ZrTiC in Pmmn was studied in DFT-r2SCAN, where its formation energy per atom equals -0.69 eV atom⁻¹. Cs3Ag2CdF9 in P-3m1 was studied in DFT-r2SCAN, where its formation energy per atom equals -2.28 eV atom⁻¹. BaMg4Sn8 in I4/mmm was studied in DFT-r2SCAN, where its formation energy per atom equals -0.12 eV atom⁻¹. Within r2SCAN+U+rVV10, CsTiSn2Cl8 in P-1 is found to have a formation energy per atom of -1.55 eV atom⁻¹.